Formula; Symmetry; System; Method; Result
La5V2O12(100) slab; C2; top layer 2 La, then 4 O; r²SCAN+U; shift of the outer La atoms toward the vacuum, relative to the slab midplane -0.22 Å
PdSeO3 (palladium(II) selenite); P2_1/m; (001) face, top layer Se, then 2 O; r²SCAN+rVV10; shift of the outer Se atoms toward the vacuum, relative to the slab midplane 0.00 Å